Computed values

compound  symmetry  theory  lowest q = 0 optical phonon frequency ν_opt (minus sign if imaginary) [cm⁻¹]
SbGa4As5  Cm  MACE-MPA-0 (machine-learned potential)  17.31